Rb2TiBr4Cl2 (I4/mmm) | rSCAN (remark: doubtful: it includes the strain energy of another functional's geometry) | excess enthalpy over a mechanical mixture of Fm-3m Rb₂TiBr₆ and Fm-3m Rb₂TiCl₆ 2.726 meV/atom